Simulation summary

Q: What does DFT-PBEsol give for Ca$_2$MgPAs (Cmc2$_1$, orthorhombic) (+1.6% equibiaxial strain in (010)) (remark: without LO-TO splitting)?
A: The highest optical phonon frequency at Γ is 340 cm-1.

Q: What does DFT-PBEsol give for Ca$_2$ZnTe$_3$ (P$\bar{3}$m1, trigonal) (remark: without LO-TO splitting)?
A: The highest optical phonon frequency at Γ is 227 cm-1.

Task: estimate the SevenNet-0 (machine-learned potential) result for Ru$_3$Al$_2$Si (P4/mmm, tetragonal) (remark: without LO-TO splitting).
Answer: highest optical phonon frequency at Γ 330 cm-1

Task: estimate the DFT-PBEsol result for Cu$_4$TiTe$_4$ (I$\bar{4}$2m, tetragonal) (at 8 gigapascals) (remark: without LO-TO splitting).
Answer: highest optical phonon frequency at Γ 313 cm-1